Simulation summary

Crystal & Space group & Functional & Polycrystalline shear modulus in the Voigt-Reuss-Hill approximation [GPa] & VRH-averaged elastic modulus E [GPa] & C$_{11}$ [GPa] & C$_{12}$ [GPa] & C$_{13}$ [GPa] & C$_{33}$ [GPa] \\
\hline
Ca$_2$MgSe$_3$ & #164 & SevenNet-0 (machine-learned potential) & 23.54 & 61.46 & 82.22 & 39.64 & 35.61 & 86.91 \\